Ag2ZnGeS4 in Pmn21; r2SCAN+SOC; theoretical smallest direct gap 1.193 eV; vs experiment: Ag2ZnGeS4 (tetragonal, I-42m): band gap 2.5 eV
ferric fluoride in I41/amd, No. 141, Co_Fe defect, 1 out of 8; r2SCAN+rVV10; substitution energy 1.82 eV
MoSi2-type Ti2Pd in I4/mmm; r2SCAN+rVV10; density of states within about 0.4 eV of the Fermi level 0.682 states/eV per atom
SnPo in F-43m, No. 216; r²SCAN; volume 48.4 Å³ per atom
TaNb2WS8 in Imm2, neutral S vacancy (site 1 of 4), 24-atom cell; MS-B86bl (remark: doubtful: the cells may differ in a second way, such as a distortion that only some of them made, so their differences needn't come from the stated change); density of states within about 0.4 eV of the Fermi level 0.495 states/eV per atom
Ni3Si in Pm-3m, Cr substituting for Si, 1 in 8; r²SCAN; density of states within about 0.4 eV of the Fermi level 0.705 states/eV per atom; spin polarisation near the Fermi level 4.58 %; net spin moment of the cell 3.679 μB; largest spin moment on one atom 2.524 μB
YNiIn in P-62m, (10-10) surface, 6.4 Å film; GGA-PBEsol; surface energy 1.55 J/m²
VWGe4 in P4/mmm, (110) surface, 6.9 Å film; SevenNet-l3i5 (machine-learned potential); surface energy 0.98 J/m²
Al2Cu3Ag in P3m1, No. 156, v_Cu^{×} defect (site 3 of 3), supercell size: 54 atoms; r2SCAN+SOC; density of states within about 0.4 eV of the Fermi level 0.286 states/eV per atom
lanthanum fluoride molybdate in C2/m, No. 12, P_O defect (site 1 of 3), 1 out of 16; r²SCAN; net spin moment of the cell 1 μB; largest spin moment on one atom 0.363 μB
CuAg2Co in R3m, No. 160, (11-20) face, d_slab = 8.1 Å; PET-OMat-S (machine-learned potential); surface energy 0.92 J/m²
AgGaAl5 in P4/mmm, Hg substituting for Ga, 1 in 4; WC; density of states within about 0.4 eV of the Fermi level 0.393 states/eV per atom
BeCdGeO4 in I-4, Bi substituting for Ge, 1 in 5; optPBE-vdW (remark: doubtful: it includes the strain energy of another functional's geometry); substitution energy 3.56 eV
TiNiAs in Pnma, (100) surface, 12.3 Å film; GGA-PBEsol; work function 3.24 eV
BaGeAs, (11-20) film, about 9 Å thick, with P for the outermost As; MS1; density of states within about 0.2 eV of the Fermi level 0.356 states/eV per atom
Sn8Pd23Ta in P4/mmm, No. 123; HSE; theoretical gap between filled and empty levels 0.000 eV